DFT results

When SnCl2 (Pnma) is measured, the band gap is 3.9 eV. At the HSE06 level, PbCl2-type stannous chloride shows a calculated band gap of 3.91 eV. At the PBEsol level, LuHfW3Re [R3m] shows a logarithmic mean energy of the phonons that couple of 15.7 meV and a product of λ and the phonons' mean square energy of 66 meV². According to isotropic Eliashberg theory in PBEsol, L12 PdCu3 [Pm-3m] has a superconducting temperature by isotropic Eliashberg theory of 0.0 K. According to Boltzmann equation in r²SCAN, NaCdVO4 [Cmcm] (temperature: 300) has a mean lattice thermal conductivity in r2SCAN at 300 K of 2.4 W/(m K), a lattice thermal conductivity in its worst direction at 300 K by the Boltzmann equation in r2SCAN of 2.05 W/(m K), a ratio of the best direction's lattice thermal conductivity to the worst's at 300 K by the Boltzmann equation in r2SCAN of 1.36, a mean width of the phonons, as a share of their frequency, at 300 K by the Boltzmann equation in r2SCAN of 5.9 % and a share of the lattice thermal conductivity that is tunnelling between modes at 300 K by the Boltzmann equation in r2SCAN of 19 %. At the r2SCAN level, Li2MgH4 [Imma] shows an electronic permittivity by r2SCAN of 3.33. At the r²SCAN+rVV10 level, GaAlAs2 [P3m1] shows a volume of 22.6 Å³ per atom. At the r2SCAN level, vanadium disulfide [Ibam] (remark: the magnetic order is undecided) shows a net moment of 0.00 μB per atom. According to r²SCAN+U, Li2Ni5FeO8 [Cmmm] has a density of 5.75 g/cm³, an energy above competing phases of 25 meV/atom and a states at Fermi level of 0.13 per eV per atom. At the r²SCAN+rVV10 level, CaPbCl4 [P4/mmm] shows a calculated band gap of 3.68 eV. According to Boltzmann equation in PET-MAD, on a structure that the potential relaxed and DFT didn't, half-Heusler TiPtSn [F-43m] (temperature: 300) has a share of the lattice thermal conductivity that is tunnelling between modes at 300 K by the Boltzmann equation in a learned potential of 0.0 %, a share of the heat-carrying phonons' scattering that is by four-phonon collisions at 300 K by the Boltzmann equation in a learned potential of 7 % and a free path beyond which half of the heat is carried at 300 K by the Boltzmann equation in a learned potential of 117.6 nm. According to r²SCAN+rVV10, PoSe2 [P-3m1] has an energy of formation of -0.14 eV per atom. At the r2SCAN level, LiCo2As2 [I4/mmm] shows a largest atomic moment of 0.66 μB, a magnetisation of 0.00 T, a size of the spin polarisation at Fermi level of 0.0 % and a lead of parallel spins over the best other order of -7 meV per magnetic atom. At the HSE06 level, Rb2Hg3S4 [Ibam] shows a calculated band gap of 2.73 eV. In experiments on SmTaO4 (C2/c), the optical gap is 3.68 eV (diffuse reflectance). At the HSE06 level, SmTaO4 [P2/c] (remark: 4f levels left out) shows a calculated band gap of 5.62 eV. According to r2SCAN, Ca4IrN3 [P21/m] has a volume of 18.1 Å³ per atom. At the r2SCAN level, barium aluminum tantalate [Fm-3m] (temperature: 300) shows a lattice thermal conductivity along c at 300 K by the Boltzmann equation in r2SCAN of 8.90 W/(m K). According to HSE06, Ca2C [Pnma] has a calculated least direct gap of 1.61 eV. According to HSE06, AgAlGeSe4 [I-4] has a calculated least direct gap of 1.52 eV. At the PBEsol level, MgSn3SbTe3 [Pm-3m] shows a logarithmic mean energy of the phonons that couple of 9.5 meV, a London penetration depth without defects of 49 nm, a coherence length without defects of 5751 nm and a product of λ and the phonons' mean square energy of 48 meV². As measured, AlWO4 (C2/m) has a density of 7.69 g/cm³ (single crystal). At the r2SCAN level, AlWO4 [C2/m] shows a density of 7.69 g/cm³, an energy above competing phases of -16 meV/atom and a cohesive energy of 6.53 eV/atom. At the r²SCAN, of the electrons alone, at long wavelengths level, SrZrN2 [R-3m] shows a refractive index of 3.011 and a birefringence of 0.207. Experimentally, HgF2 (Fm-3m) has a formation enthalpy of -400 kJ/mol (298 K). At the r2SCAN level, mercuric fluoride [Fm-3m] shows an energy of formation of -1.61 eV per atom. According to r2SCAN, ScZrCd [I4mm] has a phonon-limited resistivity at 300 K along the best direction in r2SCAN of 28.37 μΩ cm, a ratio of the highest to the lowest resistivity by direction in r2SCAN of 2.51, a phonon-limited resistivity at 77 K by Ziman's formula in r2SCAN of 5.63 μΩ cm, a rise of the phonon-limited resistivity with temperature at 300 K in r2SCAN of 0.36 % per K, a Drude lifetime of the electrons at 300 K in r2SCAN of 15.5 fs and a plasma energy in r2SCAN of 2.98 eV. At the PBEsol level, BaNbO2N [P4mm] shows a volume of 14.2 Å³ per atom.